Relaxed structures from a DFT study of CH3O adsorbed on Ir(211) precovered with 12.8 F per nm²

They can include metastable forms and reference structures, such as a clean host or a free molecule. Learned potentials proposed many of the starting structures, and made any amorphous part.

A slab (CF14H3Ir72O), relaxed in rev-vdW-DF2 with the first 36 atoms held:
91
Lattice="10.5678 0 0 -2.1136 10.3543 0 0 0 25" pbc="T T F"
Ir 9.511 0.863 6
Ir 7.397 2.589 6
Ir 5.284 4.314 6
Ir 3.17 6.04 6
Ir 1.057 7.766 6
Ir -1.057 9.492 6
Ir 3.523 0 6.788
Ir 1.409 1.726 6.788
Ir -0.705 3.451 6.788
Ir 7.75 5.177 6.788
Ir 5.636 6.903 6.788
Ir 3.523 8.629 6.788
Ir 5.988 0.863 7.575
Ir 3.875 2.589 7.575
Ir 1.761 4.314 7.575
Ir -0.352 6.04 7.575
Ir 8.102 7.766 7.575
Ir 5.988 9.492 7.575
Ir 0 0 8.363
Ir 8.454 1.726 8.363
Ir 6.341 3.451 8.363
Ir 4.227 5.177 8.363
Ir 2.114 6.903 8.363
Ir 0 8.629 8.363
Ir 2.466 0.863 9.151
Ir 0.352 2.589 9.151
Ir 8.806 4.314 9.151
Ir 6.693 6.04 9.151
Ir 4.579 7.766 9.151
Ir 2.466 9.492 9.151
Ir 7.045 0 9.938
Ir 4.932 1.726 9.938
Ir 2.818 3.451 9.938
Ir 0.705 5.177 9.938
Ir -1.409 6.903 9.938
Ir 7.045 8.629 9.938
Ir 9.485 0.859 10.712
Ir 7.376 2.569 10.734
Ir 5.27 4.289 10.733
Ir 3.172 6.016 10.706
Ir 1.052 7.753 10.687
Ir -1.069 9.486 10.677
Ir 1.396 1.701 11.507
Ir 9.855 3.44 11.516
Ir 7.75 5.171 11.506
Ir 5.619 6.895 11.509
Ir 3.502 8.613 11.502
Ir 1.39 10.334 11.506
Ir 1.767 4.292 12.309
Ir -0.341 6.058 12.334
Ir 8.095 7.785 12.298
Ir 5.97 9.5 12.342
Ir 5.96 0.857 12.358
Ir 3.881 2.568 12.36
Ir 4.27 5.218 13.05
Ir 2.113 6.881 13.026
Ir -0.016 8.618 12.999
Ir 8.439 10.346 13.024
Ir 8.488 1.781 13.058
Ir 6.398 3.523 13.063
Ir 2.428 0.814 13.808
Ir 0.366 2.562 13.799
Ir 8.859 4.372 13.803
Ir 6.731 6.095 13.786
Ir 4.547 7.778 13.8
Ir 2.418 9.445 13.807
Ir 4.803 1.562 14.634
Ir 0.838 5.192 14.591
Ir -1.38 7.059 14.574
Ir 7.097 8.69 14.579
Ir 4.831 10.246 14.615
Ir 2.7 3.356 14.653
F 8.18 1.501 15.104
F 6.104 3.148 15.09
F 4.099 4.854 15.108
F 1.963 0.252 15.599
F -0.003 2.124 15.636
F 1.972 8.877 15.601
F 8.636 4.116 15.697
F 6.491 5.79 15.67
F 4.212 7.35 15.655
F 0.114 6.609 15.945
F 5.833 0.63 16.231
F 3.698 2.388 16.23
O 1.604 4.257 16.196
F 8.291 7.95 16.198
F 6.035 9.416 16.182
H 2.795 5.868 16.894
C 2.228 5.007 17.273
H 2.89 4.304 17.798
H 1.407 5.325 17.928

A slab (CF14H3Ir72O), relaxed in rev-vdW-DF2 with the first 36 atoms held:
91
Lattice="10.5678 0 0 -2.1136 10.3543 0 0 0 25" pbc="T T F"
Ir 9.511 0.863 6
Ir 7.397 2.589 6
Ir 5.284 4.314 6
Ir 3.17 6.04 6
Ir 1.057 7.766 6
Ir -1.057 9.492 6
Ir 3.523 0 6.788
Ir 1.409 1.726 6.788
Ir -0.705 3.451 6.788
Ir 7.75 5.177 6.788
Ir 5.636 6.903 6.788
Ir 3.523 8.629 6.788
Ir 5.988 0.863 7.575
Ir 3.875 2.589 7.575
Ir 1.761 4.314 7.575
Ir -0.352 6.04 7.575
Ir 8.102 7.766 7.575
Ir 5.988 9.492 7.575
Ir 0 0 8.363
Ir 8.454 1.726 8.363
Ir 6.341 3.451 8.363
Ir 4.227 5.177 8.363
Ir 2.114 6.903 8.363
Ir 0 8.629 8.363
Ir 2.466 0.863 9.151
Ir 0.352 2.589 9.151
Ir 8.806 4.314 9.151
Ir 6.693 6.04 9.151
Ir 4.579 7.766 9.151
Ir 2.466 9.492 9.151
Ir 7.045 0 9.938
Ir 4.932 1.726 9.938
Ir 2.818 3.451 9.938
Ir 0.705 5.177 9.938
Ir -1.409 6.903 9.938
Ir 7.045 8.629 9.938
Ir 9.493 0.847 10.732
Ir 7.382 2.567 10.736
Ir 5.283 4.289 10.712
Ir 3.167 6.028 10.675
Ir 1.041 7.759 10.689
Ir -1.081 9.488 10.706
Ir 1.401 1.705 11.514
Ir 9.854 3.458 11.511
Ir 7.742 5.172 11.516
Ir 5.611 6.879 11.499
Ir 3.492 8.61 11.498
Ir 1.394 10.335 11.505
Ir 3.89 2.574 12.337
Ir 1.776 4.306 12.289
Ir 8.081 7.761 12.308
Ir 5.939 9.499 12.312
Ir 5.981 0.847 12.366
Ir -0.358 6.074 12.35
Ir 4.218 5.154 13.024
Ir 2.098 6.883 12.99
Ir -0.024 8.626 13.035
Ir 0.031 0.041 13.063
Ir 8.509 1.801 13.064
Ir 6.383 3.508 13.057
Ir 2.485 0.841 13.803
Ir 0.385 2.627 13.785
Ir 8.849 4.391 13.814
Ir 6.667 6.071 13.803
Ir 4.528 7.722 13.791
Ir 2.431 9.44 13.807
Ir 6.933 8.55 14.545
Ir 4.839 1.613 14.616
Ir 2.847 3.538 14.623
Ir 0.896 5.219 14.574
Ir 9.098 7.064 14.622
Ir 4.82 10.171 14.636
F 8.215 1.415 15.09
F 6.181 3.143 15.1
F 8.206 10.077 15.13
F 0.096 2.28 15.649
F 6.292 5.639 15.642
F 4.085 7.163 15.601
F 1.984 8.9 15.607
F 2.144 0.448 15.656
F 8.629 4.09 15.697
F 0.215 6.689 15.828
F 5.818 0.66 16.209
F 3.854 2.65 16.193
O 1.793 4.375 16.173
F 5.86 9.203 16.217
F 8.394 7.386 16.396
H 3.01 5.946 16.888
C 2.39 5.122 17.266
H 2.987 4.4 17.84
H 1.552 5.496 17.87

A slab (CF14H3Ir72O), relaxed in rev-vdW-DF2 with the first 36 atoms held:
91
Lattice="10.5678 0 0 -2.1136 10.3543 0 0 0 25" pbc="T T F"
Ir 9.511 0.863 6
Ir 7.397 2.589 6
Ir 5.284 4.314 6
Ir 3.17 6.04 6
Ir 1.057 7.766 6
Ir -1.057 9.492 6
Ir 3.523 0 6.788
Ir 1.409 1.726 6.788
Ir -0.705 3.451 6.788
Ir 7.75 5.177 6.788
Ir 5.636 6.903 6.788
Ir 3.523 8.629 6.788
Ir 5.988 0.863 7.575
Ir 3.875 2.589 7.575
Ir 1.761 4.314 7.575
Ir -0.352 6.04 7.575
Ir 8.102 7.766 7.575
Ir 5.988 9.492 7.575
Ir 0 0 8.363
Ir 8.454 1.726 8.363
Ir 6.341 3.451 8.363
Ir 4.227 5.177 8.363
Ir 2.114 6.903 8.363
Ir 0 8.629 8.363
Ir 2.466 0.863 9.151
Ir 0.352 2.589 9.151
Ir 8.806 4.314 9.151
Ir 6.693 6.04 9.151
Ir 4.579 7.766 9.151
Ir 2.466 9.492 9.151
Ir 7.045 0 9.938
Ir 4.932 1.726 9.938
Ir 2.818 3.451 9.938
Ir 0.705 5.177 9.938
Ir -1.409 6.903 9.938
Ir 7.045 8.629 9.938
Ir 9.496 0.842 10.739
Ir 7.398 2.563 10.709
Ir 5.28 4.303 10.674
Ir 3.155 6.032 10.689
Ir 1.032 7.761 10.706
Ir -1.075 9.475 10.731
Ir 1.403 1.728 11.51
Ir 9.856 3.448 11.516
Ir 7.726 5.153 11.502
Ir 5.608 6.885 11.501
Ir 3.512 8.608 11.505
Ir 1.396 10.33 11.513
Ir 5.999 0.849 12.341
Ir 3.893 2.582 12.284
Ir -0.368 6.034 12.307
Ir 8.052 7.773 12.313
Ir 1.766 4.339 12.352
Ir 5.984 9.479 12.371
Ir 6.329 3.433 13.015
Ir 4.217 5.158 12.986
Ir 2.091 6.902 13.028
Ir 0.059 0.073 13.068
Ir 8.498 1.784 13.062
Ir 0.026 8.663 13.061
Ir 2.51 0.919 13.789
Ir 0.388 2.653 13.809
Ir 8.793 4.349 13.807
Ir 6.643 5.994 13.798
Ir 4.548 7.718 13.808
Ir 2.482 9.46 13.802
Ir 9.053 6.822 14.546
Ir 4.973 1.785 14.566
Ir 2.987 3.494 14.585
Ir 0.653 5.322 14.638
Ir 6.939 8.443 14.64
Ir 4.824 10.252 14.625
F 8.284 1.423 15.105
F -0.254 8.356 15.134
F 8.219 10.043 15.093
F 8.416 3.916 15.642
F 6.167 5.405 15.585
F 4.113 7.198 15.62
F 2.239 0.584 15.66
F 0.183 2.368 15.701
O 2.382 5.057 15.689
F 2.134 9.045 15.651
F 5.909 0.908 16.19
F 3.948 2.751 16.241
F 7.976 7.475 16.221
F 5.817 9.301 16.203
F -0.07 5.628 16.423
C 2.516 5.139 17.135
H 3.585 5.007 17.344
H 2.188 6.145 17.421
H 1.904 4.366 17.617

A slab (CF14H3Ir72O), relaxed in rev-vdW-DF2 with the first 36 atoms held:
91
Lattice="10.5678 0 0 -2.1136 10.3543 0 0 0 25" pbc="T T F"
Ir 9.511 0.863 6
Ir 7.397 2.589 6
Ir 5.284 4.314 6
Ir 3.17 6.04 6
Ir 1.057 7.766 6
Ir -1.057 9.492 6
Ir 3.523 0 6.788
Ir 1.409 1.726 6.788
Ir -0.705 3.451 6.788
Ir 7.75 5.177 6.788
Ir 5.636 6.903 6.788
Ir 3.523 8.629 6.788
Ir 5.988 0.863 7.575
Ir 3.875 2.589 7.575
Ir 1.761 4.314 7.575
Ir -0.352 6.04 7.575
Ir 8.102 7.766 7.575
Ir 5.988 9.492 7.575
Ir 0 0 8.363
Ir 8.454 1.726 8.363
Ir 6.341 3.451 8.363
Ir 4.227 5.177 8.363
Ir 2.114 6.903 8.363
Ir 0 8.629 8.363
Ir 2.466 0.863 9.151
Ir 0.352 2.589 9.151
Ir 8.806 4.314 9.151
Ir 6.693 6.04 9.151
Ir 4.579 7.766 9.151
Ir 2.466 9.492 9.151
Ir 7.045 0 9.938
Ir 4.932 1.726 9.938
Ir 2.818 3.451 9.938
Ir 0.705 5.177 9.938
Ir -1.409 6.903 9.938
Ir 7.045 8.629 9.938
Ir 9.492 0.844 10.738
Ir 7.387 2.567 10.729
Ir 5.285 4.29 10.706
Ir 3.165 6.022 10.688
Ir 1.046 7.76 10.674
Ir -1.083 9.488 10.711
Ir 1.405 1.722 11.517
Ir -0.7 3.445 11.511
Ir 7.729 5.163 11.511
Ir 5.616 6.89 11.504
Ir 3.512 8.597 11.501
Ir 1.392 10.327 11.501
Ir 6.008 0.812 12.312
Ir 3.872 2.569 12.308
Ir -0.354 6.052 12.276
Ir 8.087 7.771 12.346
Ir 1.786 4.323 12.361
Ir 5.979 9.485 12.371
Ir 4.227 5.152 13.033
Ir 2.1 6.89 12.989
Ir -0.017 8.616 13.017
Ir 0.043 0.057 13.053
Ir 8.516 1.8 13.067
Ir 6.374 3.481 13.057
Ir 2.499 0.849 13.804
Ir 0.415 2.647 13.816
Ir 8.845 4.377 13.787
Ir 6.648 6.038 13.795
Ir 4.54 7.724 13.81
Ir 2.43 9.433 13.797
Ir 4.875 1.599 14.543
Ir 2.996 3.427 14.624
Ir 0.701 5.372 14.563
Ir -1.37 6.959 14.609
Ir 4.771 10.213 14.638
Ir 6.973 8.481 14.656
F 8.193 1.435 15.094
F 6.138 3.133 15.128
F 8.175 10.155 15.088
F 2.148 0.402 15.642
F 6.262 5.589 15.635
F 4.104 7.191 15.614
F 1.945 8.862 15.582
F 0.158 2.378 15.698
F 8.572 4.068 15.672
F 2.28 5.014 15.802
F 5.726 0.677 16.219
F -0.191 6.157 16.243
O 8.217 7.787 16.153
F 5.826 9.279 16.216
F 3.433 2.825 16.407
H 7.845 6.017 17.235
C 7.858 7.103 17.384
H 6.862 7.461 17.677
H 8.62 7.404 18.115

A slab (F14Ir72), relaxed in rev-vdW-DF2 with the first 36 atoms held:
86
Lattice="10.5678 0 0 -2.1136 10.3543 0 0 0 25" pbc="T T F"
Ir 9.511 0.863 6
Ir 7.397 2.589 6
Ir 5.284 4.314 6
Ir 3.17 6.04 6
Ir 1.057 7.766 6
Ir -1.057 9.492 6
Ir 3.523 0 6.788
Ir 1.409 1.726 6.788
Ir -0.705 3.451 6.788
Ir 7.75 5.177 6.788
Ir 5.636 6.903 6.788
Ir 3.523 8.629 6.788
Ir 5.988 0.863 7.575
Ir 3.875 2.589 7.575
Ir 1.761 4.314 7.575
Ir -0.352 6.04 7.575
Ir 8.102 7.766 7.575
Ir 5.988 9.492 7.575
Ir 0 0 8.363
Ir 8.454 1.726 8.363
Ir 6.341 3.451 8.363
Ir 4.227 5.177 8.363
Ir 2.114 6.903 8.363
Ir 0 8.629 8.363
Ir 2.466 0.863 9.151
Ir 0.352 2.589 9.151
Ir 8.806 4.314 9.151
Ir 6.693 6.04 9.151
Ir 4.579 7.766 9.151
Ir 2.466 9.492 9.151
Ir 7.045 0 9.938
Ir 4.932 1.726 9.938
Ir 2.818 3.451 9.938
Ir 0.705 5.177 9.938
Ir -1.409 6.903 9.938
Ir 7.045 8.629 9.938
Ir 9.492 0.848 10.733
Ir 7.381 2.567 10.742
Ir 5.283 4.292 10.707
Ir 3.164 6.029 10.677
Ir 1.045 7.756 10.688
Ir -1.082 9.488 10.708
Ir 1.4 1.705 11.508
Ir 9.852 3.459 11.508
Ir 7.731 5.167 11.516
Ir 5.61 6.881 11.501
Ir 3.488 8.607 11.508
Ir 1.395 10.322 11.507
Ir 3.895 2.552 12.286
Ir 1.768 4.316 12.274
Ir -0.369 6.074 12.309
Ir 8.083 7.761 12.317
Ir 5.936 9.495 12.312
Ir 5.988 0.846 12.393
Ir 4.219 5.154 13.023
Ir 2.092 6.874 13.009
Ir -0.024 8.615 13.04
Ir 0.026 0.046 13.062
Ir 8.515 1.802 13.069
Ir 6.378 3.503 13.063
Ir 2.484 0.84 13.797
Ir 0.407 2.652 13.781
Ir 8.858 4.4 13.812
Ir 6.665 6.062 13.804
Ir 4.524 7.715 13.802
Ir 2.427 9.448 13.817
Ir 2.846 3.534 14.538
Ir 6.937 8.552 14.543
Ir 4.794 1.668 14.619
Ir 0.928 5.169 14.587
Ir -1.434 7.057 14.633
Ir 4.837 10.151 14.652
F 8.223 1.418 15.09
F 6.162 3.163 15.113
F 8.204 10.096 15.125
F 2.136 0.45 15.646
F 6.323 5.659 15.649
F 4.064 7.129 15.584
F 1.975 8.916 15.612
F 0.184 2.407 15.682
F 8.629 4.097 15.691
F 0.211 6.461 15.931
F 5.817 0.693 16.171
F 3.686 2.774 16.203
F 5.867 9.189 16.23
F 8.47 7.468 16.394
